Simulation summary

an interstitial N2 molecule in amorphous In-Ga-Zn oxide (In:Ga:Zn = 2:3:1), charge 0, as an N2 molecule, with N bonded to In at 2.53 Å, and N bonded to no metal / DFT (r2SCAN) (remark: a learned potential made the glass) / N-N bond length: 1.094 Å / highest harmonic wavenumber of the defect's atoms, with the host held: 2376 cm-1 / mean Bader charge of that N: -0.05 e